Simulation summary

KMgAgTe2 (space group I-4m2, No. 119) by DFT (PBEsol) => mean electron effective mass 0.16 m_e